DFT results

trigonal beryllium fluoride (101̄0)/cubic hafnium oxide (110) junction by r²SCAN+rVV10 with HSE06 band edges → valence band lineup (BeF₂ measured from HfO₂) -3.62 eV, conduction band lineup (BeF₂ measured from HfO₂) 2.01 eV
boron arsenide (110)/erbium monosilicide interface by r2SCAN meta-GGA → interfacial energy -0.127 J/m^2
cubic aluminum antimonide (110)/hexagonal SrCuAs(101̄0) junction by r²SCAN+rVV10 with HSE06 band edges → valence band lineup (AlSb measured from SrCuAs) -1.07 eV, conduction band lineup (AlSb measured from SrCuAs) -0.0377 eV
In₀.₃₇₅Ga₀.₆₂₅As₀.₈₁₂₅Sb₀.₁₈₇₅/Al₀.₅₆₂₅Ga₀.₄₃₇₅As₀.₃₇₅Sb₀.₆₂₅ interface on a (001) InP substrate by HSE06 with spin–orbit coupling → conduction band lineup (Al₀.₅₆₂₅Ga₀.₄₃₇₅As₀.₃₇₅Sb₀.₆₂₅ measured from In₀.₃₇₅Ga₀.₆₂₅As₀.₈₁₂₅Sb₀.₁₈₇₅) 0.948 eV, valence band lineup (In₀.₃₇₅Ga₀.₆₂₅As₀.₈₁₂₅Sb₀.₁₈₇₅ measured from Al₀.₅₆₂₅Ga₀.₄₃₇₅As₀.₃₇₅Sb₀.₆₂₅) -0.0837 eV, theoretical bandgap of In₀.₃₇₅Ga₀.₆₂₅As₀.₈₁₂₅Sb₀.₁₈₇₅ 0.505 eV, theoretical bandgap of Al₀.₅₆₂₅Ga₀.₄₃₇₅As₀.₃₇₅Sb₀.₆₂₅ 1.37 eV
bilayer MnSb2Te4 by r²SCAN+rVV10 → interlayer normal stiffness 31.2 GPa/nm, interlayer sliding stiffness 15.1 GPa/nm, interlayer gap between outermost atomic planes 3.08 angstrom
GeSi3O8 (C2) by r2SCAN meta-GGA → K_0 16 GPa
ML gallium telluride/rhodium ditelluride interface by r²SCAN+rVV10 → work per unit area to rigidly separate the interface 0.285 J/m^2, out-of-plane spacing between the 2D layer and the electrode 3.47 angstrom, contact work function 5.19 eV, vacuum level (VL) shift due to the added sheet -0.658 eV
cubic niobium nitride (100) grown on cubic ScRh₃(100) by r²SCAN+rVV10 → ideal work of separation (W_sep) 3.46 J/m^2, smallest cross-interface atomic separation 2.15 angstrom, ΔΦ (NbN relative to ScRh₃) -1.69 eV
Be₂F₁₇H₄Li₂Lu₃NNa (R3) by an optimally tuned hybrid (PBE-based, with a spin-orbit correction) → theoretical energy difference ΔE_g between the smallest direct and fundamental band gaps using the optimally tuned (OT) hybrid 0.08 eV
trigonal strontium metaantimonate (101̄1)/rhombohedral alumina(011̄2) junction by r²SCAN+rVV10 with HSE06 band edges → valence band lineup (SrSb₂O₆ measured from Al₂O₃) -0.292 eV, conduction band lineup (SrSb₂O₆ measured from Al₂O₃) -3.63 eV
β-Al0.25In0.25Ga1.5O3/β-Al0.5In0.25Ga1.25O3 on β-Al0.25In0.25Ga1.5O3(010) by a dielectric-dependent hybrid with spin–orbit coupling (remark: this method failed a lab check: barrier for holes) → valence band lineup (β-Al₀.₂₅In₀.₂₅Ga₁.₅O₃ measured from β-Al₀.₅In₀.₂₅Ga₁.₂₅O₃) -0.0700 eV
P21/c HfO2(111) on R-3m LaCuO2(01-12) by r²SCAN+rVV10 with HSE06 band edges → valence band lineup (HfO₂ measured from LaCuO₂) -1.19 eV, conduction band lineup (HfO₂ measured from LaCuO₂) 0.660 eV